First-principles data

Calculations on wurtzite boron phosphide ((0001)-plane biaxial strain: -3%) with PBEsol on HSE06 bands with spin–orbit coupling yield a hole drift mobility perpendicular to the plane of strain (T = 300 K) of 1577 cm²/Vs. In experiments on unstrained BP (sphalerite, F-43m), the hole mobility is 70 cm²/(V s) (300 K, low-temperature form).
With DFT-r2SCAN, we obtain for GePbSi2C3Sn [Cm, no. 8] a D(E) averaged from about 0.2 eV below to about 0.2 eV above EF of 0.062 states/eV per atom.
With DFT (LDA), we obtain for CrCo4 [I4/m] (remark: doubtful: it includes the strain energy of another functional's geometry) a formation energy per atom of 0.10 eV/atom.
With MACE-MPA-0 (machine-learned potential), we obtain for ScTiAg8 [P4/m, no. 83] a bulk modulus K of 91 GPa.
Calculations on ordered MnSe0.125Te0.875 [P3m1, no. 156] with rVV10 (remark: not the ground state) yield a magnetic moment per atom of 2.46 μ_B/atom.
With DFT-PBEsol, we obtain for V3Co4Zn [R-3m, no. 166] (remark: without LO-TO splitting) an ω_max(Γ) of 281 cm-1.
With DFT-r2SCAN, we obtain for SrPdAuGe2 [F222, no. 22] an average volume per atom of 20.6 Å^3/atom.
With DFT-PBEsol, we obtain for CaNi4S4O4 [C2/m, no. 12] a D(E) averaged from about 0.4 eV below to about 0.4 eV above EF of 0.483 states/eV per atom, a Voigt–Reuss–Hill shear modulus of 34.22 GPa, an E_VRH of 91.99 GPa, a maximum phonon frequency at Γ (simulation cell) of 668.8 cm-1, a Poisson's ratio νH in the Hill approximation of 0.344 and a polycrystalline longitudinal elastic wave velocity vl of 5.638 km/s.
Calculations on Ba2CaCdC4O12 [Pm, no. 6] with DFT-r2SCAN (remark: without LO-TO splitting) yield an ω_max(Γ) of 1529 cm-1.
With DFT-r2SCAN, we obtain for TiRh2Zn [Fm-3m] an a-axis lattice constant of 6.045 angstrom, a ρ of 9.594 g/cm³ and a mean nearest-neighbor separation of 2.618 angstrom.
With SevenNet-l3i5 (machine-learned potential), we obtain for HgHfO3 [R-3c] a formation energy per atom of -2.17 eV/atom.
Calculations on TiV2C2 [R-3m, no. 166] with DFT-r2SCAN yield a D(E) averaged from about 0.2 eV below to about 0.2 eV above EF of 0.330 states/eV per atom, a Drude ħω_p (rms average over x, y and z) of 3.283 eV, a ħω_p,ab of 3.375 eV, a Drude plasma frequency for light polarized along c of 3.089 eV, a direction-averaged ρλ of 20.12 10⁻¹⁶ Ω m² and a ρλ figure of merit for basal-plane transport of 19.59 10⁻¹⁶ Ω m².